DFT results

Calculations on Ti4ZrFe5 (P4/mmm) (at p = 6 GPa) with PBEsol+DMFT yield a largest lasting moment of a d shell in the paramagnet of 0.183 μB, a largest instantaneous moment of a d shell of 1.662 μB and a mass enhancement of the quasiparticles of 1.303.
With rev-vdW-DF2, we obtain for EuBr3 (Cmcm) a density of states within about 0.2 eV of the Fermi level of 2.107 states/eV per atom, a spin polarisation near the Fermi level of 93.81 % and a largest spin moment on one atom of 6.268 μB.
Calculations on Ag3Ga (Pm-3m) with DFT-r2SCAN yield an elastic constant C44 of 40.67 GPa, a Poisson's ratio (Hill average) of 0.393, a longitudinal speed of sound in a polycrystal of 3.639 km/s, a transverse speed of sound in a polycrystal of 1.528 km/s and an elastic Debye temperature of 200.3 K.
Calculations on RuNi3 (Pm-3m) with WC yield a lowest optical phonon at the zone centre (negative if imaginary) of 175.3 cm⁻¹.
Calculations on Cs2AuBi (Cmcm) (+3% (001) biaxial strain) with DFT-HSE06 yield a volume of 46.7 Å³ per atom.
With DFT-PBEsol, we obtain for SrLaCu2Ge12 (I4/mmm) a density of states within about 0.4 eV of the Fermi level of 0.446 states/eV per atom.
With HSE06+D3, we obtain for xenon (Xe) (Im-3m) a mean electron effective mass of 0.45 electron masses.
Calculations on Lu2IrCo (P4/mmm) with DFT (LDA) yield a computed band gap of 0.00 eV.
Calculations on MgY2Ag (Fm-3m) with PET-OMat-S (machine-learned potential) yield a volume of 25.7 Å³ per atom.
Calculations on AlVSe4 (P2/m) (on the lattice of AlTaSe4) with rev-vdW-DF2 yield a mean distance to the nearest neighbour of 2.522 Å and a mean distance from the V site to its 6 nearest neighbours of 2.517 Å.
With AM05, we obtain for ScPt6Bi (P4/mmm) (remark: doubtful: it includes the strain energy of another functional's geometry) a formation energy of -0.50 eV per atom.
Calculations on a freestanding sheet of Cd2SeTe with DFT-HSE06 (remark: doubtful: this k-mesh is coarse for a metal) yield a work function of 4.90 eV.
Calculations on MnGaSi (Pnma) with MACE-MPA-0 (machine-learned potential) yield a lowest optical phonon at the zone centre (negative if imaginary) of 112.3 cm⁻¹.
Calculations on Au2Al2SeS3 (C2) with DFT-r2SCAN (remark: without LO-TO splitting) yield a highest zone-center phonon frequency of 420 cm⁻¹.
Calculations on Ti6PdSe2 (P-62m) with DFT-HSE06 yield an elastic constant C33 of 225.3 GPa, an elastic constant C44 of 81.87 GPa, a Poisson's ratio (Hill average) of 0.280, a longitudinal speed of sound in a polycrystal of 6.256 km/s, a transverse speed of sound in a polycrystal of 3.456 km/s and an elastic Debye temperature of 454.9 K.
With DFT-HSE06, we obtain for SrO3 (P-421m) a computed band gap of 4.70 eV.